When TaN (space group P6_3mc) is calculated with PBE+SOC, the DOS within ~0.2 eV of E_F is 0.210 states/eV per atom and the mean Fermi velocity ⟨v_F⟩ is 3.144 10⁵ m/s. We ran LDA (VWN) on MoSnS2Se2 (space group P3m1) and found that its DOS within ~0.2 eV of E_F is 0.265 states/eV per atom. We ran r2SCAN on a 2D slab of NbSeTe (+2% biaxial strain in its plane) and found that its DOS within ~0.2 eV of E_F is 0.979 states/eV per atom, its E_strained − E_unstrained is 9.830 meV/atom and its mean in-plane stress (σ_xx + σ_yy)/2 (negative in compression) is 1.988 N/m. We ran PBE on WVN2 (space group Imm2) (+0.8% uniaxial strain along [001]) and found that its DOS within ~0.2 eV of E_F is 0.534 states/eV per atom, its mean Fermi velocity ⟨v_F⟩ is 3.783 10⁵ m/s, its E_strained − E_unstrained is 1.057 meV/atom and its uniaxial stress (tension positive) is 4.564 GPa. When ZrNbCN (space group P4/mmm) (+1% biaxial strain in the (001) plane) is calculated with LDA (VWN), the DOS within ~0.2 eV of E_F is 0.368 states/eV per atom and the mean Fermi velocity ⟨v_F⟩ is 7.715 10⁵ m/s. We ran PBEsol on Sn2Si3CGe4 (space group Imm2) (+2% biaxial strain in the (001) plane) and found that its DOS within ~0.2 eV of E_F is 0.112 states/eV per atom, its E_strained − E_unstrained is 6.419 meV/atom and its mean in-plane normal stress in the tension-positive convention is 2.443 GPa. We ran PBE on BiCu3 (space group Fm-3m) and found that its DOS within ~0.2 eV of E_F is 0.346 states/eV per atom and its mean Fermi velocity ⟨v_F⟩ is 7.827 10⁵ m/s. When TiHf3C3N (space group R3m) (+1% biaxial strain in the (0001) plane, other dimensions held) is calculated with PBEsol, the DOS within ~0.2 eV of E_F is 0.195 states/eV per atom, the E_strained − E_unstrained is 4.433 meV/atom and the mean in-plane normal stress in the tension-positive convention is 6.204 GPa. When SnCu2Ag (space group P-6m2) is calculated with rSCAN, the DOS within ~0.2 eV of E_F is 0.395 states/eV per atom and the mean Fermi velocity ⟨v_F⟩ is 9.920 10⁵ m/s. When HfTi2Si2 (space group I4/mmm) (+1.2% biaxial strain in the (110) plane) is calculated with PBEsol, the DOS within ~0.2 eV of E_F is 0.691 states/eV per atom. We ran PBEsol on PbNi4BaSi2 (space group P-6m2) and found that its DOS within ~0.2 eV of E_F is 0.704 states/eV per atom. We ran LDA on PtNbSe4 (space group P2/m) (on the lattice of VPtSe4) and found that its DOS within ~0.2 eV of E_F is 0.638 states/eV per atom.